Compound	Functional	Remark	Thermodynamic energy threshold E_thr at 0 K [eV]
the gas-phase dissociative ionization e⁻ + GaH3(SMe2) → GaH2(SMe2)⁺ + H + 2 e⁻	ωB97M-V//ωB97X-D3(BJ)	not checked against measurements	9.00
electron-impact ion-pair formation from gas-phase SnH2(NH2)2 yielding SnH2(NH2)⁺ and NH2⁻	PBE0-D3(BJ)//ωB97X-D3(BJ)	not checked against measurements	9.40